1. CuAu-I ordered InGaAs2 (space group P-4m2), Si on In's site next to a vacancy of In, In and Ga in alternate (001) planes (the real alloy is mostly random), charge -1, Cs symmetry: PBEsol at r²SCAN's lattice average distance between the defect Si and its 4 neighbouring As atoms in a supercell of 64 lattice sites sampled at a single k-point 2.444 Å